DFT results

Task: estimate the DFT (r2SCAN) result for Sc₄Te₃Se (Cmmm, No. 65) (ordered, space group Imma, 42% unlike pairs).
Answer: DOS within ~0.4 eV of E_F 0.610 states/eV per atom and energy difference ΔE with respect to the Cmmm ordered configuration -0.005 meV per atom

Q: What does hybrid DFT (HSE06) give for Fe₁₄AlSn (Cmmm, No. 65)?
A: The DOS within ~0.4 eV of E_F is 0.334 states/eV per atom, the spin polarization near E_F is -45.86 % and the maximum site-projected spin moment is 3.041 μ_B.